Computed values

the aqueous conversion of [Mn(C3H2O4)2(H2O)2]²⁻ (octahedral, sextet, ligand bound by 4 carboxyl O) to [Mn(C3H2O4)2(H2O)]²⁻ (trigonal bipyramidal, sextet, ligand bound by 4 carboxyl O), balanced by liquid water; ligand, in any protonation state: malonate by PBE0-D3(BJ)/SMD//B3LYP-D4 with no outer waters (remark: not checked against measurements) -> standard Gibbs free energy change at 25 °C -0.3 kJ/mol
aqueous conversion of [Mg(C2H4NO2)(OH)(H2O)3] (octahedral, singlet, ligand bound by 1 amine N and 1 carboxyl O) to [Mg(C2H4NO2)(OH)(H2O)4] (octahedral, singlet, ligand bound by 1 carboxyl O), balanced by liquid water; ligand, in any protonation state: glycinate by PBE0-D3(BJ)/SMD//B3LYP-D4 with no outer waters (remark: not checked against measurements) -> standard Gibbs free energy change at 25 °C 18.0 kJ/mol
aqueous conversion of [Ba(C2H4O7P2)(H2O)4]²⁻ (distorted capped trigonal prismatic, singlet, ligand bound by 3 phosphoryl O, protonated at alcohol O) to [Ba(C2H4O7P2)(H2O)6]²⁻ (dodecahedral, singlet, ligand bound by 2 phosphoryl O, protonated at alcohol O), balanced by liquid water; ligand, in any protonation state: 1-hydroxyethane-1,1-diphosphonate by r2SCAN-D4/SMD//B3LYP-D4 with no outer waters (remark: not checked against measurements) -> standard Gibbs free energy change at 25 °C 8.9 kJ/mol
the aqueous conversion of [Hg(C2H3N3)2(H2O)3]²⁺ (distorted square pyramidal, singlet, ligand bound by 2 ring N, protonated at ring N ×2) to [Hg(C2H3N3)2(H2O)]²⁺ (T-shaped, singlet, ligand bound by 2 ring N, protonated at ring N ×2), balanced by liquid water; ligand, in any protonation state: 1,2,4-triazole by PBE0-D3(BJ)/SMD//B3LYP-D4 with no outer waters (remark: not checked against measurements; a structure keeps a stray imaginary mode) -> standard Gibbs free energy change at 25 °C -10.9 kJ/mol
aqueous conversion of [InI2(H2O)4]⁺ (distorted octahedral, singlet) to [InI2(H2O)3]⁺ (trigonal bipyramidal, singlet), stoichiometry completed with H₂O(l) by PBE0-D3(BJ)/SMD//B3LYP-D4 with no outer waters (remark: not checked against measurements) -> standard Gibbs free energy change at 25 °C 6.1 kJ/mol
the aqueous conversion of [VO2(C2H4O2)2(H2O)2]⁺ (distorted octahedral, singlet, ligand bound by 2 carboxyl O, protonated at carboxyl O ×2) to [VO(C2H3O2)2(H2O)2]⁺ (pentagonal bipyramidal, singlet, ligand bound by 4 carboxyl O), balanced by liquid water; ligand, in any protonation state: acetate by ωB97M-V/SMD//B3LYP-D4 with no outer waters (remark: not checked against measurements) -> standard Gibbs free energy change at 25 °C 3.8 kJ/mol
aqueous conversion of [ScCl(H2O)5]²⁺ (octahedral, singlet) to [ScCl(H2O)6]²⁺ (pentagonal bipyramidal, singlet), stoichiometry completed with H₂O(l) by LC-ωPBE-D3(BJ)/SMD//B3LYP-D4 with no outer waters (remark: not checked against measurements) -> standard Gibbs free energy change at 25 °C 18.3 kJ/mol
the aqueous conversion of [Ge(C3H2O4)2(OH)(H2O)]⁻ (octahedral, singlet, ligand bound by 4 carboxyl O) to [Ge(C3H2O4)2(OH)]⁻ (trigonal bipyramidal, singlet, ligand bound by 4 carboxyl O), balanced by liquid water; ligand, in any protonation state: malonate by PBE0-D3(BJ)/SMD//B3LYP-D4 with no outer waters (remark: not checked against measurements) -> standard Gibbs free energy change at 25 °C 1.6 kJ/mol
the aqueous conversion of [Ru(C2H3O2)(OH)(H2O)4] (octahedral, singlet, ligand bound by 1 carboxyl O) to [Ru(C2H3O2)(OH)(H2O)3] (octahedral, singlet, ligand bound by 2 carboxyl O), balanced by liquid water; ligand, in any protonation state: acetate by LC-ωPBE-D3(BJ)/SMD//B3LYP-D4 with no outer waters (remark: not checked against measurements) -> standard Gibbs free energy change at 25 °C 11.7 kJ/mol
the aqueous conversion of [Mn(C2H3O2)2(H2O)3] (distorted octahedral, sextet, ligand bound by 3 carboxyl O) to [Mn(C2H3O2)2(H2O)2] (octahedral, sextet, ligand bound by 4 carboxyl O), balanced by liquid water; ligand, in any protonation state: acetate by LC-ωPBE-D3(BJ)/SMD//B3LYP-D4 with no outer waters (remark: not checked against measurements) -> standard Gibbs free energy change at 25 °C -1.9 kJ/mol
aqueous conversion of [Si(C9H6NO)(OH)4]⁻ (trigonal bipyramidal, singlet, ligand bound by 1 phenolic O) to [SiO(C9H6NO)(OH)2]⁻ (tetrahedral, singlet, ligand bound by 1 phenolic O), balanced by liquid water; ligand, in any protonation state: 8-hydroxyquinolinate by PBE0-D3(BJ)/SMD//B3LYP-D4 with no outer waters (remark: not checked against measurements) -> standard Gibbs free energy change at 25 °C -5.8 kJ/mol
aqueous conversion of [Ce(C3H6NO3)(H2O)6]²⁺ (capped square antiprismatic, doublet, ligand bound by 1 alcohol OH, 1 amine N and 1 carboxyl O, protonated at coordinated alcohol O) to [Ce(C3H6NO3)(H2O)5]²⁺ (dodecahedral, doublet, ligand bound by 1 alcohol OH, 1 amine N and 1 carboxyl O, protonated at coordinated alcohol O), balanced by liquid water; ligand, in any protonation state: L-serinate by ωB97M-V/SMD//B3LYP-D4 with no outer waters (remark: not checked against measurements) -> standard Gibbs free energy change at 25 °C 4.6 kJ/mol